DFT results

At the HISS level, GaAl3N3Sb (Cm) shows a calculated band gap of 0.0 eV.
According to HISS, LaPtNi3Pd (Imma) has a calculated band gap of 0.0 eV.
According to OFR2, CoNi5Ir (I4mm) has a calculated band gap of 0.0 eV.
According to PBE0@PBE, defect chalcopyrite HgGa2Te4 (I-4) has a calculated band gap of 2.0 eV.